According to r2SCAN meta-GGA, the recoil ejection of Cl from the surface of bare buckled-dimer Ge(100)-p(2×2) + Cl (4.7 nm⁻²) (kick along the outward normal to the Cl atom, which has 1 Cl-Ge bond to the surface and is outermost, 1.28 nm² cell at 0 K) has a length of its Cl-Ge bond to the surface (before the kick) of 2.17 Å and a Bader charge of the kicked Cl (before the kick) of -0.50 e.